[r2SCAN] Ba13Ca2 (0 2 3) (space group P-1), top layer Ba13Ca2, then Ba13Ca2: work function = 2.48 eV
[r2SCAN] Hf5Si3 (10-11) (space group P63/mcm), top layer 2 Hf, then Si: work function = 3.47 eV
[r2SCAN] Sr2NiReO6 (space group I4/m), (110) surface, ending in Sr2O2 over O: work function = 2.33 eV
[r2SCAN] AgBa6Pd2 (10-10) (space group P-31m), top layer Ba2Ag, then Ba2Pd: work function = 2.41 eV
[r2SCAN] HfN2Ti (10-14) (space group R-3m), top layer HfN2Ti, then HfN2Ti: work function = 2.35 eV
[r2SCAN] Al8Cu4Er (1 0 1) (space group I4/mmm), top layer half a layer of Al, then ErCu2Al2: work function = 4.17 eV
[r2SCAN] BSc3Sn (1 1 1) (space group Pm-3m), top layer B, then Sc3Sn: work function = 4.85 eV
[r2SCAN] Ga3IrY3 (0 1 0) (space group C2/m), top layer Ga3IrY3, then Ga3IrY3: work function = 3.67 eV
[r2SCAN] AlRh4TiZn2 (0 0 1) (space group P4/mmm), top layer 2 Rh, then TiZn: work function = 4.17 eV
[r2SCAN] Fe2Zn20Zr (1 1 1) (space group Fd-3m), top layer 3 Zn, then 3 Zn and 6 Zn: work function = 4.28 eV
[r2SCAN] In9Ni4Y11 (0 1 0) (space group Cmmm), top layer half a layer of In, then 2 In: work function = 4.17 eV
[r2SCAN] YCo4B (space group P6/mmm), (10-10) surface, ending in CoB over 4 Co: work function = 5.09 eV
[r2SCAN] YPt2 (space group Fd-3m), (111) surface, ending in half a plane of Y over Pt: work function = 3.85 eV
[r2SCAN] Cu4Ti3 (1 1 0) (space group I4/mmm), top layer Cu4Ti3, then Cu4Ti3: work function = 4.51 eV
[r2SCAN] AlCoFe2 (0 1 1) (space group Immm), top layer half a layer of Al, then Fe: work function = 4.27 eV
[r2SCAN+rVV10] Tb16B4Br23 (space group C2/m), (110) surface, ending in 6 Br (out of 9 Br) over 5 Tb: work function = 4.59 eV